{"compound": "CH3OH* → CH3* + OH* over Ru(0001) precovered with 1,3-cyclohexadiene at 1.9 nm⁻²", "system": "1.59 nm² cell, chd: 1,3-cyclohexadiene", "method": "RPBE//rev-vdW-DF2", "remark": "a structure isn't fully relaxed; the reactant is unbound in this method, so this means little", "reaction barrier measured from the adsorbed reactant [eV]": 1.48}